Task: estimate the r2SCAN result for Sr5Al10Si14O48 (P1).
Answer: calculated density 2.96 g/cm3, E_hull (compound itself excluded from the hull) 35 meV per atom and cohesive energy 6.40 eV per atom

Task: estimate the HSE06 result for CaAl2Se2S2 (Cccm).
Answer: computed E_g 4.31 eV

Task: estimate the DD-r2SCANH with spin-orbit coupling result for LiTaF6 (R-3).
Answer: computed E_g 12.03 eV

Task: estimate the r2SCAN result for Sr3CdS4 (P-43m).
Answer: computed smallest direct gap 2.56 eV